[r2SCAN+U] GeNi4O8Ti (space group F-43m): incompressibility = 201 GPa
[r2SCAN] GeLa2Zn (space group P2_1/m): incompressibility = 55 GPa